Computed values

| crystal | symmetry | system | method | remark | result |
|---|---|---|---|---|---|
| PdSi | No. 62 | free-standing wire, 0.73 nm across and running along [100],, periodic Pd₈Si₈ cell of 16 atoms, current parallel to the wire, at 300 K | r²SCAN | not checked against measurements; partly reconstructed from the ideal cut | ballistic conductance at -0.2 eV relative to the Fermi level 3.05 G₀; ballistic conductance at -0.1 eV relative to the Fermi level 3.02 G₀; ballistic conductance at +0.1 eV relative to the Fermi level 3.31 G₀; ballistic conductance at +0.2 eV relative to the Fermi level 2.08 G₀ |
| ZrSi₂ | No. 63 | free-standing wire, 0.84 nm across and running along [001],, periodic Zr₄Si₈ cell of 12 atoms, current parallel to the wire, at 300 K | r²SCAN | not checked against measurements; magnetic here, unlike the bulk, perhaps spuriously; another spin state competes | ballistic Landauer conductance 2.14 G₀; ballistic electrical conductance divided by cross-section area 0.303 ×10¹⁵ S/m²; ballistic conductance per unit area relative to bulk 0.808; σ/σ_bulk (same constant τ) 0.400; percentage of ballistic conductance carried by majority-spin electrons 74 % |
| Mo₂N | No. 141 | free-standing wire, 0.48 nm across and running along [110],, periodic Mo₆N₃ cell of 9 atoms, current parallel to the wire, at 300 K | RPBE on rescaled r2SCAN geometries | not checked against measurements; partly reconstructed from the ideal cut; functionals differ widely on its moments | ballistic Landauer conductance 0.999 G₀; ballistic electrical conductance divided by cross-section area 0.427 ×10¹⁵ S/m²; ballistic conductance per unit area relative to bulk 0.472; σ/σ_bulk (same constant τ) 0.327; percentage of ballistic conductance from the spin channel that dominates transport 50 % |
| Al3Zr | I4/mmm | free-standing 1.15 nm diameter [100] nanowire, D023 structure, 24 atoms per repeat, as Al18Zr6, 300 K, current along the wire | r²SCAN | not checked against measurements; magnetic here, unlike the bulk, perhaps spuriously; functionals differ widely on its moments; another spin state competes | ballistic Landauer conductance 2.81 G₀; ballistic electrical conductance divided by cross-section area 0.211 ×10¹⁵ S/m²; ballistic conductance per unit area relative to bulk 0.484; σ/σ_bulk (same constant τ) 0.195; percentage of ballistic conductance carried by majority-spin electrons 53 % |
| Cu2Al3 | P-3m1 | free-standing 0.47 nm diameter [2-1-10] nanowire, 5 atoms per repeat, as Al3Cu2, 300 K, current along the wire | RPBE on rescaled r2SCAN geometries | not checked against measurements; run without spin, though it may be magnetic | ballistic conductance at -0.2 eV relative to the Fermi level 3.75 G₀; ballistic conductance at -0.1 eV relative to the Fermi level 2.60 G₀; ballistic conductance at +0.1 eV relative to the Fermi level 3.93 G₀; ballistic conductance at +0.2 eV relative to the Fermi level 3.54 G₀ |
| CoSi | No. 198 | free-standing wire, 1.32 nm across and running along [111],, periodic Co₄₉Si₄₉ cell of 98 atoms, current parallel to the wire, at 300 K | PBEsol on rescaled r2SCAN geometries | not checked against measurements | ballistic conductance at -0.2 eV relative to the Fermi level 4.18 G₀; ballistic conductance at -0.1 eV relative to the Fermi level 4.18 G₀; ballistic conductance at +0.1 eV relative to the Fermi level 3.48 G₀; ballistic conductance at +0.2 eV relative to the Fermi level 3.29 G₀ |
| W₂N | No. 141 | free-standing wire, 0.93 nm across and running along [100],, periodic W₁₆N₈ cell of 24 atoms, current parallel to the wire, at 300 K | PBEsol on rescaled r2SCAN geometries | not checked against measurements | ballistic Landauer conductance 4.47 G₀; ballistic electrical conductance divided by cross-section area 0.517 ×10¹⁵ S/m²; ballistic conductance per unit area relative to bulk 0.564; σ/σ_bulk (same constant τ) 0.408 |
| TiN | No. 225 | free-standing wire, 1.58 nm across and running along [110],, periodic Ti₃₁N₃₁ cell of 62 atoms, current parallel to the wire, at 300 K | PBEsol on rescaled r2SCAN geometries | not checked against measurements | ballistic conductance at -0.2 eV relative to the Fermi level 9.11 G₀; ballistic conductance at -0.1 eV relative to the Fermi level 10.0 G₀; ballistic conductance at +0.1 eV relative to the Fermi level 9.62 G₀; ballistic conductance at +0.2 eV relative to the Fermi level 11.8 G₀ |
| Al₂Sc | No. 227 | free-standing wire, 0.62 nm across and running along [110],, periodic Al₆Sc₃ cell of 9 atoms, current parallel to the wire, at 300 K | r²SCAN | not checked against measurements; magnetic here, unlike the bulk, perhaps spuriously; functionals differ widely on its moments | ballistic conductance at -0.2 eV relative to the Fermi level 1.56 G₀; ballistic conductance at -0.1 eV relative to the Fermi level 1.33 G₀; ballistic conductance at +0.1 eV relative to the Fermi level 0.874 G₀; ballistic conductance at +0.2 eV relative to the Fermi level 1.38 G₀ |
| TiSi2 | Cmcm | free-standing 0.78 nm diameter [100] nanowire, 12 atoms per repeat, as Ti4Si8, 300 K, current along the wire | PBEsol on rescaled r2SCAN geometries | not checked against measurements | ballistic conductance at -0.2 eV relative to the Fermi level 2.42 G₀; ballistic conductance at -0.1 eV relative to the Fermi level 2.98 G₀; ballistic conductance at +0.1 eV relative to the Fermi level 2.62 G₀; ballistic conductance at +0.2 eV relative to the Fermi level 3.23 G₀ |
| Ni₂Si | No. 62 | free-standing wire, 0.76 nm across and running along [001],, periodic Ni₂₀Si₁₀ cell of 30 atoms, current parallel to the wire, at 300 K | PBEsol on rescaled r2SCAN geometries | not checked against measurements | ballistic Landauer conductance 2.44 G₀; ballistic electrical conductance divided by cross-section area 0.416 ×10¹⁵ S/m²; ballistic conductance per unit area relative to bulk 0.679; σ/σ_bulk (same constant τ) 0.270; percentage of ballistic conductance carried by majority-spin electrons 57 % |
| OsAl | No. 221 | free-standing wire, 0.57 nm across and running along [110],, periodic Al₄Os₄ cell of 8 atoms, current parallel to the wire, at 300 K | PBEsol + non-self-consistent spin-orbit coupling on rescaled r2SCAN geometries | not checked against measurements; partly reconstructed from the ideal cut; very sensitive to the Fermi level | ballistic conductance at -0.2 eV relative to the Fermi level 2.85 G₀; ballistic conductance at -0.1 eV relative to the Fermi level 1.78 G₀; ballistic conductance at +0.1 eV relative to the Fermi level 1.86 G₀; ballistic conductance at +0.2 eV relative to the Fermi level 2.14 G₀ |